First-principles data

| Compound | Space group | Method | Remark | Formation energy [eV atom⁻¹] |
|---|---|---|---|---|
| boron monoselenide (BSe) | P-3m1, #164 | optPBE-vdW | - | -0.16 |
| Cd3Mg2Se6Zn | C222, #21 | PBEsol | - | -0.79 |
| Al3As5B2 | Imm2, #44 | rVV10 | doubtful: it includes the strain energy of another functional's geometry | -0.12 |
| Ba2InO8Rh3 | R3m, #160 | r2SCAN | - | -1.63 |
| BaAuSi2Ge | I4mm | PBEsol | - | -0.47 |
| As2Ga3InSb2 | Amm2, #38 | PBEsol+D3 | - | -0.16 |
| CdNiC2O6 | R-3 | r²SCAN+rVV10 | - | -1.51 |
| ClHK2O | P21/m, #11 | r²SCAN+D4 | - | -1.78 |
| Br6STl2 | Fm-3m, #225 | r2SCAN | - | -0.57 |
| ordered W0.5Mo0.5Al | Pm, #6 | PBEsol | - | -0.08 |
| C2Ge2MoTa3 | P3m1, #156 | r2SCAN | - | -0.44 |
| ZnCd4S2Se3 | Imm2 | PET-OMat-S (machine-learned potential) | - | -0.64 |
| AsNiPd | P-62m, #189 | HSE06 | - | -0.45 |
| Na2O3Pd | C2/m, #12 | SOGGA11 | doubtful: it includes the strain energy of another functional's geometry | -0.71 |
| CdHgSe3TeZn2 | P1, #1 | r2SCAN | - | -0.61 |
| Mg3Zr | P4/mmm, #123 | rSCAN | - | 0.00 |
| PtTiZr | Imma, #74 | PET-OMAD-S (machine-learned potential) | - | -0.78 |
| Se6Sn2Zr | C2/m, #12 | MACE-MPA-0 (machine-learned potential) | doubtful: it includes the strain energy of another functional's geometry | -0.63 |
| Ba2MgSr | F-43m, #216 | HSE06 | - | 0.05 |
| stannite Cu2HgSe4Sn | - | optPBE-vdW | - | -0.25 |
| ordered Sr0.5Ca1.5Cu | P4mm, #99 | OFR2 | - | 0.03 |
| Mo2Si8VW | Pmmm, #47 | LDA | doubtful: it includes the strain energy of another functional's geometry | -0.53 |
| CoGe3Y2 | Cm, #8 | PET-OMat-S (machine-learned potential) | - | -0.65 |
| BeSeTe4Zn4 | Imm2, #44 | PBEsol | - | -0.42 |